DFT results

LiAuS₂ (C2/m), (100) slab, 10.1 Å thick film by MS0 => VBM depth below vacuum 6.19 eV